First-principles data

Within r²SCAN, MnFe14Zn (Cmmm, no. 65) is found to have a resistivity times mean free path along worst axis of 13.6 ×10⁻¹⁶ Ω m² and a spin polarisation of current of 73 %.